Computed values

formula  space group  system  theory  result
monoclinic VAg2LiS3Se  Cm, #8  -  HSEsol  threshold energy for strong absorption (10 per micrometer) 2.628 eV; reflectivity at 589 nm 19.90 %; refractive index at a wavelength of 589 nm 2.605; optical constant k at λ = 589 nm 0.111; refractive index at a wavelength of 193 nm 1.607; optical constant k at λ = 193 nm 0.713
monoclinic BaSbGaS4  P2_1/m, #11  substitutional Zn on the Ga site, sublattice concentration 1/4  PET-OMat-S (machine-learned potential)  ΔE_sub 1.08 eV